Calculated properties

Crystal, Symmetry, Case, Functional, Result
CdPbSb2P12, Pnma, interstitial H, "r²SCAN, against HSE06's band edges", "depth of the donor charge transition level from the CBM 0.66 eV; acceptor ionisation energy (EA − EV) 0.37 eV; min(ET − EV, EC − ET) for the deepest defect level 0.37 eV"
orthorhombic BaCu₂S₂, -, Hᵢ, "r²SCAN, against HSE06's band edges", "depth of the donor charge transition level from the CBM 1.17 eV; interstitial hydrogen acceptor energy EA − EV 1.16 eV; min(ET − EV, EC − ET) for the deepest defect level 0.92 eV"
Mg₃NP, No. 62, C_N, "r²SCAN+rVV10, against HSE06's band edges", "depth of the donor charge transition level from the CBM 2.24 eV; acceptor ionisation energy (EA − EV) 0.70 eV; min(ET − EV, EC − ET) for the deepest defect level 0.70 eV"
As₄CdP₁₀Pb, No. 62, Hᵢ, "r²SCAN, against HSE06's band edges", "depth of the donor charge transition level from the CBM 0.76 eV; acceptor ionisation energy (EA − EV) 1.21 eV; min(ET − EV, EC − ET) for the deepest defect level 0.76 eV"
Ca4SiP4, P-43n, interstitial H, "r²SCAN, against HSE06's band edges", "depth of the donor charge transition level from the CBM 0.36 eV; acceptor ionisation energy (EA − EV) 1.57 eV; min(ET − EV, EC − ET) for the deepest defect level 0.36 eV"
NaYTe2, R-3m, Sb on Te's site, "r²SCAN+rVV10, against HSE06's band edges", "depth of the donor charge transition level from the CBM 1.71 eV; dopant acceptor level above the valence band maximum 0.57 eV; min(ET − EV, EC − ET) for the deepest defect level 0.57 eV"
AsFeP₃, No. 15, Hᵢ, "r²SCAN+rVV10, against HSE06's band edges", "depth of the donor charge transition level from the CBM 0.16 eV; interstitial hydrogen acceptor energy EA − EV 1.73 eV; min(ET − EV, EC − ET) for the deepest defect level 0.16 eV"
SrCa2Bi2, P-3m1, interstitial H, "r²SCAN, against HSE06's band edges", "depth of the donor charge transition level from the CBM 0.90 eV; interstitial hydrogen acceptor energy EA − EV 0.50 eV; min(ET − EV, EC − ET) for the deepest defect level 0.50 eV"
S₂TeY₂, No. 15, P_S, "r²SCAN+rVV10, against HSE06's band edges", "depth of the donor charge transition level from the CBM 1.51 eV; dopant acceptor level above the valence band maximum 0.78 eV; min(ET − EV, EC − ET) for the deepest defect level 0.78 eV"
AgLi₃Te₂, No. 72, Hᵢ, "r²SCAN, against HSE06's band edges", "depth of the donor charge transition level from the CBM 1.53 eV; acceptor ionisation energy (EA − EV) 1.20 eV; min(ET − EV, EC − ET) for the deepest defect level 1.20 eV"
defect chalcopyrite zinc aluminum telluride, -, Hᵢ, "r²SCAN, against HSE06's band edges", "depth of the donor charge transition level from the CBM 1.39 eV; interstitial hydrogen acceptor energy EA − EV 1.13 eV; min(ET − EV, EC − ET) for the deepest defect level 1.13 eV"
I₅Sn₂Tl, No. 140, In_Sn, "r²SCAN+rVV10, against HSE06's band edges", "depth of the donor charge transition level from the CBM 1.04 eV; acceptor ionisation energy (EA − EV) 0.90 eV; min(ET − EV, EC − ET) for the deepest defect level 0.90 eV"
ordered AlAs₀.₈P₀.₂, No. 36, Be_Al, "r²SCAN, against HSE06's band edges", depth of the donor charge transition level from the CBM 2.44 eV
Ba₂N₈Si₅, No. 31, Hᵢ, "r²SCAN, against HSE06's band edges", "depth of the donor charge transition level from the CBM 1.50 eV; acceptor ionisation energy (EA − EV) 2.62 eV; min(ET − EV, EC − ET) for the deepest defect level 1.50 eV"
Cl₄PdZn, No. 15, Li_Zn, "r²SCAN, against HSE06's band edges", "depth of the donor charge transition level from the CBM 3.12 eV; dopant acceptor level above the valence band maximum 0.87 eV; min(ET − EV, EC − ET) for the deepest defect level 0.87 eV"
O₁₂Pb₄PtTi₃, No. 107, Tl_Pb, "r²SCAN, against HSE06's band edges", "depth of the donor charge transition level from the CBM 2.03 eV; acceptor ionisation energy (EA − EV) 0.98 eV; min(ET − EV, EC − ET) for the deepest defect level 0.98 eV"
Ac₂O₂Te, No. 139, Sr_Ac, "r²SCAN, against HSE06's band edges", "depth of the donor charge transition level from the CBM 2.93 eV; dopant acceptor level above the valence band maximum 0.34 eV; min(ET − EV, EC − ET) for the deepest defect level 0.34 eV"
lead metasilicate, No. 62, B_Si, "r²SCAN, against HSE06's band edges", depth of the donor charge transition level from the CBM 3.73 eV
KSrSb, Pnma, interstitial H, "r²SCAN+rVV10, against HSE06's band edges", "depth of the donor charge transition level from the CBM 1.01 eV; interstitial hydrogen acceptor energy EA − EV 1.04 eV; min(ET − EV, EC − ET) for the deepest defect level 1.01 eV"
HgO₈PtV₂, No. 12, N_O, "r²SCAN, against HSE06's band edges", "depth of the donor charge transition level from the CBM 3.03 eV; acceptor ionisation energy (EA − EV) 1.78 eV; min(ET − EV, EC − ET) for the deepest defect level 1.57 eV"
KN₄Nb₂Rb, No. 61, Zr_Nb, "r²SCAN, against HSE06's band edges", "depth of the donor charge transition level from the CBM 2.73 eV; acceptor ionisation energy (EA − EV) 0.35 eV; min(ET − EV, EC − ET) for the deepest defect level 0.35 eV"
CsInS₃, No. 14, Hᵢ, "r²SCAN+rVV10, against HSE06's band edges", "depth of the donor charge transition level from the CBM 2.03 eV; interstitial hydrogen acceptor energy EA − EV 1.19 eV; min(ET − EV, EC − ET) for the deepest defect level 1.19 eV"
AlO₆SbSr₂, No. 225, V_O, "r²SCAN, against HSE06's band edges", "depth of the donor charge transition level from the CBM 1.88 eV; acceptor ionisation energy (EA − EV) 4.12 eV; min(ET − EV, EC − ET) for the deepest defect level 2.05 eV"
zinc hexafluorostannate, No. 201, Mn_Zn, "r²SCAN, against HSE06's band edges", "depth of the donor charge transition level from the CBM 3.04 eV; min(ET − EV, EC − ET) for the deepest defect level 3.04 eV"